Simulation summary

formula & case & method & remark & change from spin-orbit coupling in the optical effective mass (undoped host with as many electrons in rigid bands) [%] \\
\hline
hydrogen-doped α-Ga$_{2}$O$_{3}$ (R-3c), 2.08% O-site substitution, 1.3×10²¹ cm⁻³ & host at its undoped r2SCAN lattice constants, with an ordered array of neutral impurities & r²SCAN & the same calculation in HSE06 missed its lab check & 0.0 \\